* LaLuScAlO$_{6}$ (R3): PBEsol hole effective mass (harmonic mean over directions) 1.349 mₑ
* RuIrGa$_{2}$ (P4/mmm): PET-OMat-S (machine-learned potential) polycrystalline shear modulus in the Voigt-Reuss-Hill approximation 86.98 GPa, Hill-averaged Young's modulus 228.7 GPa, elastic tensor component C$_{11}$ 338.5 GPa, elastic tensor component C$_{12}$ 141.2 GPa, elastic tensor component C$_{13}$ 140.3 GPa, elastic tensor component C$_{33}$ 333.1 GPa